DFT results

* wurtzite AlP, under biaxial strain of -1% in the (0001) plane: PBEsol on HSE06 bands + spin-orbit coupling isotropically averaged electron mobility μ_e at room temperature 260.4 cm²/Vs, average electron mobility in the strained plane at room temperature 315.2 cm²/Vs, mobility of electrons along the normal to the strained plane at room temperature 150.9 cm²/Vs, directionally averaged hole mobility at room temperature 118.1 cm²/Vs, average hole mobility in the strained plane at room temperature 134.7 cm²/Vs, 300 K hole mobility in the direction normal to the strained plane 85.02 cm²/Vs; vs measured: unstrained AlP (zincblende, F-43m): electron mobility = 80 cm²/(V s) (300 K, high-purity)
* HfZrGeP (R3m): MS-B86bl heat of formation -0.94 eV per atom